We ran RPBE on r2SCAN geometries on a knocked-on nitrogen atom in BN (hexagonal BN structure, bonded to 3 B, 192-atom cell at 0 K, at r2SCAN+rVV10's lattice, kicked about 3° off [-1010], 3° from pointing at a bonded neighbour, on a line that passes 0.1 Å from the B atom 1.4 Å ahead, one trajectory after a recoil of 88.7 eV) (remark: not checked against measurements) and found that its trajectory's peak potential energy above that of the defect-free crystal is 57.86 eV. When a knocked-on selenium atom in Se<sub>2</sub>W (2H phase, CN = 3 (W), 150-atom supercell, T = 0 K, r2SCAN+rVV10 lattice parameters, v₀ ∥ [-1 0.24 0.76 0.03], 38° from a bond axis, miss distance 1.0 Å to the Se atom 3.1 Å ahead, single MD trajectory, 27.1 eV PKA) is calculated with r2SCAN molecular dynamics, the ΔE<sub>pot</sub> at 61.49 fs (relative to the pristine crystal) is 15.37 eV, the ΔE<sub>pot</sub> at 93.31 fs (relative to the pristine crystal) is 20.31 eV, the ΔE<sub>pot</sub> at 141.98 fs (relative to the pristine crystal) is 19.76 eV, the ΔE<sub>pot</sub> at 206.88 fs (relative to the pristine crystal) is 17.71 eV, the ΔE<sub>pot</sub> at 311.6 fs (relative to the pristine crystal) is 17.99 eV and the ΔE<sub>pot</sub> at 463.81 fs (relative to the pristine crystal) is 14.13 eV. We ran HSE06 on r2SCAN geometries on a knocked-on arsenic atom in As<sub>2</sub>GaIn (ZB with CuAu ordering, 2 Ga + 2 In nearest neighbours, 144-atom cell, 0 K, PKA direction [0.53 -1 -0.79], 57° off the nearest-neighbour bond, straight-line miss distance 1.5 Å at the In atom 4.7 Å ahead, single run at 11.9 eV) (remark: not checked against measurements) and found that its trajectory's peak potential energy above that of the defect-free crystal is 9.97 eV. We ran r2SCAN molecular dynamics on a knocked-on molybdenum atom in MoS<sub>2</sub> (2H polytype, coordinated by 6 S, 150-atom supercell, T = 0 K, r2SCAN+rVV10 lattice parameters, recoil direction about 3° from [0001] and 48° from the direction to a bonded neighbor, impact parameter 0.2 Å with the S atom 4.7 Å ahead, single trajectory at a recoil energy of 15.7 eV) and found that its ΔE<sub>pot</sub> at 7.09 fs (relative to the pristine crystal) is 1.96 eV, its ΔE<sub>pot</sub> at 9.24 fs (relative to the pristine crystal) is 3.06 eV, its ΔE<sub>pot</sub> at 13.87 fs (relative to the pristine crystal) is 5.26 eV, its ΔE<sub>pot</sub> at 22.34 fs (relative to the pristine crystal) is 6.62 eV, its ΔE<sub>pot</sub> at 32.88 fs (relative to the pristine crystal) is 7.82 eV and its ΔE<sub>pot</sub> at 44.96 fs (relative to the pristine crystal) is 10.76 eV. When a knocked-on oxygen atom in GaInO<sub>4</sub>Zn (Ga/Zn-ordered layered cell with b shortest and c longest, coordinated by 2 Ga and 2 Zn, 182-atom cell, 0 K, kick direction [0.54 1 0.46], 52° off the closest bond direction, missing the In atom 4.6 Å downrange by 1.1 Å, one MD trajectory at 14.3 eV recoil energy) is calculated with r2SCAN molecular dynamics (remark: may be off, as a trajectory didn't conserve energy well; may depend on the k-points and the cell's size), the ΔE<sub>pot</sub> at 2.57 fs (relative to the pristine crystal) is 0.71 eV, the ΔE<sub>pot</sub> at 4.29 fs (relative to the pristine crystal) is 1.76 eV, the ΔE<sub>pot</sub> at 6.03 fs (relative to the pristine crystal) is 2.86 eV, the ΔE<sub>pot</sub> at 8.78 fs (relative to the pristine crystal) is 3.82 eV, the ΔE<sub>pot</sub> at 12.74 fs (relative to the pristine crystal) is 4.59 eV and the ΔE<sub>pot</sub> at 19.26 fs (relative to the pristine crystal) is 6.67 eV. When a knocked-on nitrogen atom in N<sub>2</sub>OSi<sub>2</sub> (single 29.7 eV recoil event, 200-atom sinoite supercell with a > b > c at 0 K, struck atom 3-fold coordinated by Si, momentum along [0.71 -0.33 1], at 32° to the direction of a bonded atom, initial line of flight passing 0.9 Å from the Si atom 1.4 Å ahead) is calculated with r2SCAN molecular dynamics, the ΔE<sub>pot</sub> at 292.04 fs (relative to the pristine crystal) is 14.83 eV. We ran HSE06 on r2SCAN geometries on a knocked-on antimony atom in GaSb (#216) (one simulation of a primary knock-on atom with 4 bonds to gallium, 0 K cell of 144 atoms, launched with 13.1 eV roughly 3° off [100] and 52° from head-on toward a bonded neighbor, launch line passing 2.0 Å from the gallium atom 4.7 Å ahead) (remark: not checked against measurements) and found that its trajectory's peak potential energy above that of the defect-free crystal is 11.54 eV. We ran r2SCAN meta-GGA on a knocked-on indium atom in InP (#216) (one 15.7 eV recoil event along [0.27 -0.77 1] in a 144-atom cell at 0 K, 4-fold coordinated by P, launched 48° from the vector to a bonded neighbour, initial line of flight passing 1.0 Å from the In atom 4.0 Å ahead) (remark: not checked against measurements) and found that its trajectory's peak potential energy above that of the defect-free crystal is 12.05 eV. When a knocked-on silicon atom in O<sub>2</sub>Si (α-quartz prototype, PKA CN = 4 (O), N = 180 atoms, T = 0 K, v<sub>0</sub> along [-0.41 0.18 0.24 -1], 51° to a PKA→neighbor bond, impact parameter b = 1.2 Å for O 1.1 Å downrange, E<sub>PKA</sub> = 32.6 eV, single run) is calculated with r2SCAN molecular dynamics, the ΔE<sub>pot</sub> at 37.91 fs (relative to the pristine crystal) is 23.02 eV, the ΔE<sub>pot</sub> at 56.02 fs (relative to the pristine crystal) is 24.08 eV, the ΔE<sub>pot</sub> at 84.11 fs (relative to the pristine crystal) is 22.88 eV, the ΔE<sub>pot</sub> at 124.62 fs (relative to the pristine crystal) is 21.04 eV, the ΔE<sub>pot</sub> at 184.76 fs (relative to the pristine crystal) is 17.97 eV and the ΔE<sub>pot</sub> at 275.79 fs (relative to the pristine crystal) is 16.41 eV. When a knocked-on hafnium atom in HfO<sub>2</sub> (monoclinic (baddeleyite), β = 99° with a < b < c, 7-coordinated by O, N = 192, T = 0 K, recoil direction d = [-1 -0.09 0.02], 47° from the direction to a bonded neighbour, 0.8 Å miss distance from the O atom 3.5 Å ahead, one trajectory, recoil energy 51.4 eV) is calculated with HSE06 on r2SCAN geometries (remark: not checked against measurements), the trajectory's peak potential energy above that of the defect-free crystal is 34.20 eV.